Computed values

orthorhombic AlZn3Y4 (Pmmm), neutral C at an interstitial site, supercell of 32 atoms
functional: r2SCAN meta-GGA
density of states within about 0.4 eV of the Fermi level: 0.684 states/eV per atom

orthorhombic In4Pd3RhSr2 (C222), Hg substitutional on In (site 2 of 3), 1 out of 12
functional: mBEEF
remark: doubtful: it includes the strain energy of another functional's geometry
substitution energy: 0.57 eV

monoclinic AgPd4O8(110) surface (C2/m), slab thickness = 15.6 Å
functional: r2SCAN meta-GGA
work function: 6.55 eV

tetragonal Co2YBGe (I4mm)
functional: MACE-MPA-0 (machine-learned potential)
formation energy: -0.52 eV per atom

trigonal Rh2RuZr3 (P-3m1), Sc substitutional on Zr (next to 5 Rh and 3 Ru), 1 out of 18
functional: HSE06 hybrid DFT
substitution energy: -0.67 eV

cubic CrInCs2Cl6 (Fm-3m)
functional: r2SCAN meta-GGA
remark: not the ground state
formation energy: -1.78 eV per atom

orthorhombic GaIn5P2Sb4 (Pmm2), neutral Ga-on-P antisite (next to 2 Ga and 2 In), 24-atom cell, chemical potentials of the pure elements
functional: HSE06 hybrid DFT
remark: doubtful: it includes the strain energy of another functional's geometry
formation energy: 1.52 eV

Y8Zn2In (C2/m)
functional: DFT (PBEsol)
volume: 26.6 Å³ per atom

Ru8Si3Ge (Pm)
functional: PET-OMat-S (machine-learned potential)
volume: 13.4 Å³ per atom

monoclinic SnGe5Se3Te2S (Cm)
functional: PET-OMat-S (machine-learned potential)
formation energy: -0.20 eV per atom

rhombohedral Sn4CuPd2(0001) surface (R-3m), slab thickness = 9.0 Å
functional: HSEsol
theoretical band gap: 0.00 eV

tetragonal Al2Ga3ScN6 (P-4m2), neutral Ga-on-Sc antisite, 48-atom cell, chemical potentials of the pure elements
functional: DFT (PBEsol)
formation energy: 1.91 eV

ScZr5Zn4 (P4/mmm), Hg substituting for Zn (site 1 of 2), 1 in 16
functional: GAM
density of states within about 0.4 eV of the Fermi level: 0.814 states/eV per atom

La2S3 (C2/m), Bi substituting for S (site 2 of 2), 5.56% Bi
functional: r2SCAN meta-GGA
remark: doubtful
theoretical widest gap near the Fermi level: 0.482 eV
experiment: undoped La2S3 (phase not stated): band gap 2.77 eV

cubic InAgLaMg (F-43m), Sn substitutional on In, 1 out of 8
functional: r2SCAN+SOC
remark: doubtful: it includes the strain energy of another functional's geometry
substitution energy: -0.19 eV

tetragonal Zn5CuAg4(110) surface (P4/mmm), slab thickness = 4.2 Å
functional: r2SCAN+SOC
remark: doubtful: it includes the strain energy of another functional's geometry
surface energy: 1.01 J/m²